Calculated properties

[r2SCAN] MoPd4 in I4/m, tetragonal, neutral interstitial H atom, 30-atom supercell: density of states within about 0.4 eV of the Fermi level = 0.701 states/eV per atom
[HSE06] Mg2Ir5ZnB2 in P4/mbm, neutral B vacancy, 40-atom cell, from the pure elements (remark: doubtful: it includes the strain energy of another functional's geometry): defect formation energy = 3.00 eV
[MACE-MPA-0 (machine-learned potential)] Sc4RhPd2In in R-3m, rhombohedral, Au at the Pd position, 1 out of 8: substitution energy = 0.27 eV
[r2SCAN] Heusler TiCo2Al in Fm-3m, cubic, vanadium at the Ti position, 1 out of 8: density of states within about 0.4 eV of the Fermi level = 0.351 states/eV per atom, spin polarisation near the Fermi level = 86.21 %, net spin moment of the cell = 9 μB, largest spin moment on one atom = 0.874 μB
[PBEsol] Ru3RhAl4 in I4/mmm, tetragonal: elastic constant C33 = 355.4 GPa, elastic constant C44 = 129.7 GPa, Poisson's ratio (Hill average) = 0.271, longitudinal speed of sound in a polycrystal = 6.809 km/s, transverse speed of sound in a polycrystal = 3.817 km/s, elastic Debye temperature = 535.9 K
[PET-OMAD-S (machine-learned potential)] HfZrZn4 in Immm, orthorhombic: bulk modulus = 106 GPa
[HSE06] M-YNbO4, La at the Y position, 1 out of 8: substitution energy = 0.47 eV
[HSE06@PBE] SnO2 in Fd-3m, cubic, (001) surface, film thickness 8.9 Å: electron affinity = 4.88 eV; vs experimental value: SnO2 (P42/mnm): electron affinity = 4.8 eV
[DD-r2SCANH] In3Ga2Al3P8 in Pm, monoclinic, neutral interstitial P, 32-atom supercell (remark: doubtful): theoretical widest gap near the Fermi level = 0.448 eV, net spin moment of the cell = 1 μB, largest spin moment on one atom = 0.201 μB
[r2SCAN+D3(BJ)] InBiS in C2/m, monoclinic: volume = 30.1 Å³/atom
[r2SCAN] FrAsSe3 in P21, neutral Se-on-As antisite, 30-atom cell: mean outward shift of the defect site's first shell of neighbours = 0.242 Å, largest shift of a host atom = 0.570 Å
[HSE06] Cd3HgTe4 in Amm2: theoretical widest gap near the Fermi level = 0.965 eV, theoretical gap between filled and empty levels = 0.965 eV; vs experimental value: Cd0.75Hg0.25Te (alloy, F-43m): optical gap = 1.15 eV (film, electrodeposited as x = 0.72, annealed at 300 C with Hg loss, optical absorption)
[BEEF-vdW] Ti2N in P-31m, trigonal, (10-10) surface, film thickness 11.8 Å (remark: doubtful: it includes the strain energy of another functional's geometry): surface energy = 2.34 J/m2
[LC-ωPBE] K4AgAuP2 in C2/m, monoclinic: theoretical widest gap near the Fermi level = 5.678 eV, theoretical gap between filled and empty levels = 5.678 eV
[r2SCAN] CoPtNi2Al2 in P4mm, tetragonal: theoretical band gap = 0.00 eV
[PBEsol] GaAl3P2As2 in P-4m2, Sn substituting for Al (next to 4 As), 1 in 12: substitution energy = 1.61 eV
[HSE06] Cs4HClBr2 in P2/m, monoclinic, S at the Br position (site 2 of 2), 1 out of 8: lattice constant a = 8.603 Å, lattice constant b = 5.014 Å, lattice constant c = 8.721 Å, mean distance from the doped site to its 6 nearest neighbours = 3.643 Å, change in volume per atom = -0.238 %
[r2SCAN+D3(BJ)-ATM+SOC] YSI in Pmmn, orthorhombic (remark: doubtful): mean electron mass = 0.74 m_e
[r2SCAN] Ca3CoRhO6 in R-3c (remark: doubtful: the run may have ended in a false, metastable or unconverged electronic or spin state): density of states within about 0.4 eV of the Fermi level = 0.402 states/eV per atom, spin polarisation near the Fermi level = -79.99 %
[HSE06] triclinic Ag2Mo2O7, W at the Mo position (4-fold site), 1 out of 8: mean distance from the doped site to its 4 nearest neighbours = 1.835 Å, change in volume per atom = -0.100 %
[vdW-DF-C09] Mg2RuH6 in Fm-3m, (111) surface, 15.2 Å film (remark: doubtful: it includes the strain energy of another functional's geometry): surface energy = 0.76 J/m2
[r2SCAN] Ga3BNAs3 in P1, neutral H interstitial, 32-atom cell: density of states within about 0.4 eV of the Fermi level = 0.109 states/eV per atom
[r2SCAN+D3(BJ)] CaZn2Al2 in P4/nmm, tetragonal, (110) surface, film thickness 6.2 Å: surface energy = 1.31 J/m2
[r2SCAN+D3(BJ)] SnPt4S7Se3 in P3m1, trigonal, Al at the Pt position (site 3 of 4), 1 out of 12: theoretical gap between filled and empty levels = 0.000 eV
[HSE06] VW8 in I4/mmm, tetragonal, (110) surface, film thickness 13.3 Å: work function = 4.89 eV
[r2SCAN] Rb2MgClBr3 in Immm, orthorhombic: mean electron mass = 0.37 m_e
[PBEsol] BaAu2VSe4 in I222, orthorhombic, (001) surface, film thickness 8.3 Å: surface energy = 0.25 J/m2
[r2SCAN+D3(BJ)] Zr2VTe6 in C2/m, monoclinic, 2D form, 2-layer slab: density of states within about 0.2 eV of the Fermi level = 0.385 states/eV per atom, spin polarisation near the Fermi level = 55.25 %, largest spin moment on one atom = 1.912 μB
[r2SCAN] CrIr2Rh in I-4m2, tetragonal, (100) surface, film thickness 5.6 Å: mean distance to the nearest neighbour = 2.603 Å, distance between the film's outermost nuclei = 3.801 Å, shortest distance between two atoms = 2.564 Å
[DD-RSH-CAM] FeSO4F in C2/c, Cd substituting for Fe, 1 in 4 (remark: not the ground state): theoretical widest gap near the Fermi level = 5.365 eV, theoretical gap between filled and empty levels = 0.652 eV, net spin moment of the cell = 16 μB, largest spin moment on one atom = 4.450 μB
[LDA] Ga2BAs2Sb in Imm2, (100) surface, 7.8 Å film (remark: doubtful: it includes the strain energy of another functional's geometry): surface energy = 0.86 J/m2
[PBEsol] Y2Pd3RhGe4 in C222, Ni substituting for Pd (4-fold site), 1 in 9 (remark: doubtful: it relaxed to a cell whose proportions differ from the given one's by over 8%): substitution energy = 0.39 eV